Simulation summary

Q: What does r2SCAN give for Ge2 Ir1 Rh1 Sr1 (P4/nmm, #129)?
A: The 4d-projected local density of states at the Fermi level per eV per strontium atom is 0.37, the 4d-projected local density of states at the Fermi level per eV per rhodium atom is 0.36, the 5d-projected local density of states at the Fermi level per eV per iridium atom is 0.53, the 4s-projected local density of states at the Fermi level per eV per germanium atom is 0.043 and the 4p-projected local density of states at the Fermi level per eV per germanium atom is 0.40.

Task: estimate the r2SCAN result for In2 La6 Ru1 (P-62m, #189).
Answer: 5d-projected local density of states at the Fermi level per eV per lanthanum atom 1.14, 4f-projected local density of states at the Fermi level per eV per lanthanum atom 0.12, 4d-projected local density of states at the Fermi level per eV per ruthenium atom 0.46, 5s-projected local density of states at the Fermi level per eV per indium atom 0.038 and 5p-projected local density of states at the Fermi level per eV per indium atom 0.60

Q: What does r2SCAN give for Ca2 Ga4 Pt1 Zn3 (P-4m2, #115)?
A: The 3d-projected local density of states at the Fermi level per eV per calcium atom is 0.40, the 5d-projected local density of states at the Fermi level per eV per platinum atom is 0.38, the 3d-projected local density of states at the Fermi level per eV per zinc atom is 0.014, the 4s-projected local density of states at the Fermi level per eV per gallium atom is 0.062 and the 4p-projected local density of states at the Fermi level per eV per gallium atom is 0.46.

Q: What does r2SCAN give for Nb4 V1 W3 (Pmmn, #59)?
A: The 4d-projected local density of states at the Fermi level per eV per niobium atom is 0.75, the 3d-projected local density of states at the Fermi level per eV per vanadium atom is 1.32 and the 5d-projected local density of states at the Fermi level per eV per tungsten atom is 0.55.

Q: What does r2SCAN give for Ni5CuAl2 (I4/mmm)?
A: The 3d-projected local density of states at the Fermi level per eV per nickel atom is 0.60, the 3d-projected local density of states at the Fermi level per eV per copper atom is 0.10 and the 3p-projected local density of states at the Fermi level per eV per aluminum atom is 0.14.

Task: estimate the r2SCAN result for Au3 Ga4 Ir1 La2 (P-4m2, #115).
Answer: 5d-projected local density of states at the Fermi level per eV per lanthanum atom 0.74, 4f-projected local density of states at the Fermi level per eV per lanthanum atom 0.078, 5d-projected local density of states at the Fermi level per eV per iridium atom 0.83, 5d-projected local density of states at the Fermi level per eV per gold atom 0.11, 4s-projected local density of states at the Fermi level per eV per gallium atom 0.033 and 4p-projected local density of states at the Fermi level per eV per gallium atom 0.38

Task: estimate the r2SCAN result for As1 C2 Ta4 Zn1 (P-6m2, #187).
Answer: 5d-projected local density of states at the Fermi level per eV per tantalum atom 0.56, 3d-projected local density of states at the Fermi level per eV per zinc atom 0.018, 2p-projected local density of states at the Fermi level per eV per carbon atom 0.066, 4s-projected local density of states at the Fermi level per eV per arsenic atom 0.031 and 4p-projected local density of states at the Fermi level per eV per arsenic atom 0.081

Task: estimate the r2SCAN result for Be13 Lu1 (Fm-3c, #226).
Answer: 5d-projected local density of states at the Fermi level per eV per lutetium atom 0.54 and 4f-projected local density of states at the Fermi level per eV per lutetium atom 0.003

Q: What does r2SCAN give for SrYB12 (Fm-3m)?
A: The 4d-projected local density of states at the Fermi level per eV per strontium atom is 0.083, the 4d-projected local density of states at the Fermi level per eV per yttrium atom is 0.38 and the 2p-projected local density of states at the Fermi level per eV per boron atom is 0.037.

Task: estimate the r2SCAN result for Fe2As (P4/nmm).
Answer: 3d-projected local density of states at the Fermi level per eV per iron atom 0.47, 4s-projected local density of states at the Fermi level per eV per arsenic atom 0.022 and 4p-projected local density of states at the Fermi level per eV per arsenic atom 0.28

Task: estimate the r2SCAN result for PtZn2Ga8 (C2/m).
Answer: 5d-projected local density of states at the Fermi level per eV per platinum atom 0.18, 3d-projected local density of states at the Fermi level per eV per zinc atom 0.008, 4s-projected local density of states at the Fermi level per eV per gallium atom 0.065 and 4p-projected local density of states at the Fermi level per eV per gallium atom 0.26

Q: What does r2SCAN give for Au2 B1 Pd6 (Fm-3m, #225)?
A: The 4d-projected local density of states at the Fermi level per eV per palladium atom is 0.20, the 5d-projected local density of states at the Fermi level per eV per gold atom is 0.12 and the 2p-projected local density of states at the Fermi level per eV per boron atom is 0.092.